At the r2SCAN meta-GGA level, LaRuRhB2 in F222, #22 shows an interband part of Im ε(ω) at a photon energy of 3 eV of 16 and an interband part of Im ε(ω) at a photon energy of 5 eV of 8.1.
At the r2SCAN meta-GGA level, Ba2Rh6SnAs in R-3, #148 shows an interband part of Im ε(ω) at a photon energy of 3 eV of 12 and an interband part of Im ε(ω) at a photon energy of 5 eV of 4.9.
At the r2SCAN meta-GGA level, Sc2Zr3 in R-3m, #166 shows an interband part of Im ε(ω) at a photon energy of 0.5 eV of 89, an interband part of Im ε(ω) at a photon energy of 0.75 eV of 58, an interband part of Im ε(ω) at a photon energy of 1 eV of 37, an interband part of Im ε(ω) at a photon energy of 1.25 eV of 30, an interband part of Im ε(ω) at a photon energy of 1.5 eV of 21 and an interband part of Im ε(ω) at a photon energy of 2 eV of 16.
According to r2SCAN meta-GGA, Hf2ZnGa3 in Cmmm, #65 has an interband part of Im ε(ω) at a photon energy of 0.5 eV of 28, an interband part of Im ε(ω) at a photon energy of 0.75 eV of 20, an interband part of Im ε(ω) at a photon energy of 1 eV of 22, an interband part of Im ε(ω) at a photon energy of 1.25 eV of 22, an interband part of Im ε(ω) at a photon energy of 1.5 eV of 22 and an interband part of Im ε(ω) at a photon energy of 2 eV of 21.
According to r2SCAN meta-GGA, Sc2Zn6Sn3 in P-62m has an interband part of Im ε(ω) at a photon energy of 3 eV of 20 and an interband part of Im ε(ω) at a photon energy of 5 eV of 6.6.
According to r2SCAN meta-GGA, Sc2Hf2C3 in C2/m, #12 has an interband part of Im ε(ω) at a photon energy of 0.5 eV of 29, an interband part of Im ε(ω) at a photon energy of 0.75 eV of 18, an interband part of Im ε(ω) at a photon energy of 1 eV of 15, an interband part of Im ε(ω) at a photon energy of 1.25 eV of 16, an interband part of Im ε(ω) at a photon energy of 1.5 eV of 15 and an interband part of Im ε(ω) at a photon energy of 2 eV of 12.
At the r2SCAN meta-GGA level, Ir2Sn3 in C2/c, #15 shows an interband part of Im ε(ω) at a photon energy of 0.5 eV of 19, an interband part of Im ε(ω) at a photon energy of 0.75 eV of 24, an interband part of Im ε(ω) at a photon energy of 1 eV of 25, an interband part of Im ε(ω) at a photon energy of 1.25 eV of 18, an interband part of Im ε(ω) at a photon energy of 1.5 eV of 20 and an interband part of Im ε(ω) at a photon energy of 2 eV of 16.
According to r2SCAN meta-GGA, Mg5IrAg in P4/mmm, #123 has an interband part of Im ε(ω) at a photon energy of 0.5 eV of 43, an interband part of Im ε(ω) at a photon energy of 0.75 eV of 39, an interband part of Im ε(ω) at a photon energy of 1 eV of 31, an interband part of Im ε(ω) at a photon energy of 1.25 eV of 27, an interband part of Im ε(ω) at a photon energy of 1.5 eV of 22 and an interband part of Im ε(ω) at a photon energy of 2 eV of 12.